DFT results

Task: estimate the linear response in r2SCAN result for Na2Ta3S6 in R32.
Answer: electron-phonon coupling λ 0.46

Task: estimate the r2SCAN+U result for Ni3ZnO4 in Pm-3m, No. 221.
Answer: formation energy -1.3 eV per atom

Q: What does r2SCAN meta-GGA give for GaTi2B2 in P-6m2, No. 187?
A: The shear modulus is 139 GPa and the Young's modulus is 327 GPa.

Q: What does r2SCAN meta-GGA give for Sc3S4 in I4/mmm, No. 139?
A: The spin polarisation of the current, negative for the minority spin is 0.00 %, the lowest plasma frequency of any direction is 3.10 eV, the highest plasma frequency of any direction is 3.85 eV, the resistivity times mean free path is 23.3 10⁻¹⁶ Ω m², the resistivity times mean free path, along the best axis is 21.4 10⁻¹⁶ Ω m² and the resistivity times mean free path, along the worst axis is 28.5 10⁻¹⁶ Ω m².

Task: estimate the r2SCAN meta-GGA result for the (201) surface of ScMnCo2Si2 in P21/m.
Answer: surface energy 1.9 J/m²

Task: estimate the r2SCAN+U result for Hf2Cu3NaO6 in P6_3/mcm, No. 193.
Answer: net magnetic moment 0.0 μB per atom

Task: estimate the HSE06 hybrid DFT result for SnHgCa2 in Fm-3m, No. 225.
Answer: calculated band gap 0.2 eV

Task: estimate the HSE06 hybrid DFT result for Be2MgO3 in Imm2, No. 44 (temperature: 300).
Answer: lattice thermal conductivity in its best direction at 300 K by the Boltzmann equation in HSE06 62.03 W/(m K), mean lattice thermal conductivity with one isotope of each element at 300 K by the Boltzmann equation in HSE06 49.30 W/(m K), share of the heat-carrying phonons' scattering that is by four-phonon collisions at 300 K by the Boltzmann equation in HSE06 2.8 %, free path beyond which half of the heat is carried at 300 K by the Boltzmann equation in HSE06 50.0 nm, lattice thermal conductivity along a at 300 K by the Boltzmann equation in HSE06 41.14 W/(m K) and lattice thermal conductivity along b at 300 K by the Boltzmann equation in HSE06 62.03 W/(m K)

Task: estimate the r2SCAN meta-GGA result for SnBaGe(001) surface in Pnma, No. 62.
Answer: surface energy 0.4 J/m²

Q: What does r2SCAN meta-GGA give for Ta2MoCo20B6 in Fm-3m?
A: The formation energy is -0.2 eV per atom.

Q: What does r2SCAN meta-GGA give for AlPtLi2 in F-43m, No. 216?
A: The resistivity at 300 K is 7 μΩ cm.

Task: estimate the HSE06 hybrid DFT result for TaZrPbTlO6 in Aem2, No. 39.
Answer: net magnetic moment 0.0 μB per atom